We ran DFT-HSE06 on Cd5CrNi2O8 [P4/mmm] and found that its density of states within about 0.4 eV of the Fermi level is 0.099 states/eV per atom, its spin polarisation near the Fermi level is -46.50 % and its largest spin moment on one atom is 2.646 μB.
We ran DFT-r2SCAN on Co6GaAl5 [Cmmm] (-0.5% biaxial strain in the (001) plane) and found that its density of states within about 0.4 eV of the Fermi level is 0.467 states/eV per atom, its energy relative to the unstrained cell is 0.667 meV/atom and its mean in-plane stress, positive in tension is -1.807 GPa.
When Hf6Co4Cu5Au [Amm2] (at 4 GPa) is calculated with DFT-PBEsol, the density of states within about 0.4 eV of the Fermi level is 0.722 states/eV per atom.
When Hf₃NbO₈ [#65] (+4.5% axial strain in the [010] direction) is calculated with r2SCAN+SOC, the density of states within about 0.4 eV of the Fermi level is 0.398 states/eV per atom.
We ran vdW-DF-cx on HfPt₃Se₅Te₃ [#156] and found that its density of states within about 0.4 eV of the Fermi level is 0.310 states/eV per atom.
We ran DFT-r2SCAN on Ta₃Nb₂Fe [#65] (antiferromagnetic order between adjacent (001) planes) and found that its density of states within about 0.4 eV of the Fermi level is 1.059 states/eV per atom, its largest spin moment on one atom is 1.858 μB and its energy relative to the ferromagnetic start is 63.01 meV per Fe atom.
We ran DFT-PBEsol on Hf3Cr2In3 [Immm] (spins alternating (001) planes) and found that its density of states within about 0.4 eV of the Fermi level is 0.890 states/eV per atom, its largest spin moment on one atom is 1.922 μB and its energy relative to the ferromagnetic start is 1.61 meV per Cr atom.
When V₂ZrTaW₄Si₄ [#38] is calculated with DFT-r2SCAN, the density of states within about 0.4 eV of the Fermi level is 0.723 states/eV per atom, the shear modulus (Hill average) is 121.6 GPa, the Young's modulus (Hill average) is 311.4 GPa, the Poisson's ratio (Hill average) is 0.280, the longitudinal speed of sound in a polycrystal is 5.913 km/s and the transverse speed of sound in a polycrystal is 3.267 km/s.
We ran DFT-PBEsol on VTi₂Si₃C₆ [#156] (P = 2 GPa) and found that its density of states within about 0.4 eV of the Fermi level is 0.301 states/eV per atom.
We ran DFT-PBEsol on MnRh₂WO₈ [#65] ((100) biaxial strain, ε = -2.4%) and found that its density of states within about 0.4 eV of the Fermi level is 0.418 states/eV per atom, its spin polarisation near the Fermi level is 11.53 %, its largest spin moment on one atom is 2.190 μB, its energy relative to the unstrained cell is 24.28 meV/atom and its mean in-plane stress, positive in tension is -15.89 GPa.
We ran WC on CoPt₃Al₁₂ [#123] ((001) biaxial strain, ε = -0.75%) and found that its density of states within about 0.4 eV of the Fermi level is 0.402 states/eV per atom.
When La₅Nb₂O₁₂ [#12] (+0.75% axial strain in the [100] direction) is calculated with DFT-PBEsol, the density of states within about 0.4 eV of the Fermi level is 0.104 states/eV per atom, the energy relative to the unstrained cell is 0.418 meV/atom and the uniaxial stress, positive in tension is 1.244 GPa.
When Co₆HfTaTiSi₆ [#42] (P = 5 GPa) is calculated with DFT-PBEsol, the density of states within about 0.4 eV of the Fermi level is 0.538 states/eV per atom.
When Y₄SnPTe₂ [#74] (C2/m ordering, 46% unlike pairs) is calculated with DFT-PBEsol, the density of states within about 0.4 eV of the Fermi level is 0.324 states/eV per atom and the energy relative to the P2/m order with 46% unlike pairs is 0.428 meV/atom.
We ran DFT-r2SCAN on Nb4Ga2BC [P-31m] and found that its density of states within about 0.4 eV of the Fermi level is 0.359 states/eV per atom.
When Au₆In₅ [#12] is calculated with DFT-r2SCAN, the density of states within about 0.4 eV of the Fermi level is 0.325 states/eV per atom.